When CsCuC2 (P42/mmc, tetragonal) is calculated with LDA, the volume is 25 Å3/atom. We ran LDA on Cu4InSn (F-43m, cubic) (remark: doubtful: it includes the strain energy of another functional's geometry) and found that its formation energy from the elements is 0.0 eV/atom. When cubic cesium potassium antimonide (biaxially strained by -1% in the (001) plane) is calculated with r²SCAN, the volume is 40 Å3/atom. We ran GGA-PBEsol on Nb4CN3 (Cmm2, orthorhombic) and found that its resistivity ρ at 300 K is 17 μΩ cm.